Calculated properties

| crystal | symmetry | case | theory | result |
|---|---|---|---|---|
| Zr2MoSi2 | P4/mbm | neutral Mo vacancy, 30-atom cell | r2SCAN | mean outward shift of the defect site's first shell of neighbours 0.047 Å; largest shift of a host atom 0.079 Å |
| (010)-oriented NbCoAl surface | Pnma | film thickness 5.8 Å | HSEsol | density of states within about 0.2 eV of the Fermi level 0.436 states/eV per atom |
| PtV2Se6 | C2/m | - | r²SCAN+D3(BJ) | lattice constant a 13.03 Å; lattice constant b 3.495 Å; lattice constant c 8.422 Å |
| HfPtSe2Te2 | Cm | sheet, layer count 1 | r²SCAN+D3(BJ)-ATM | cleavage energy 0.28 J/m2 |
| SnSb2Te4 | R-3m | Sn-site Ir, 1 out of 4 | HSE06 | calculated widest gap near the Fermi level 0.387 eV; calculated gap between filled and empty levels 0.000 eV |
| Sr2CaTaO6 | P21/c | Ca-site Y, 1 out of 4 | r2SCAN | density of states within about 0.4 eV of the Fermi level 0.913 states/eV per atom |
| (100)-oriented barium copper sulfur fluoride surface | P4/nmm | film thickness 8.1 Å | PBEsol | surface energy 0.47 J/m2 |
| dimagnesium carbide | Fm-3m | Mg-site Sn, 1 out of 32 | PET-OMat-S (machine-learned potential) | substitution energy 2.36 eV |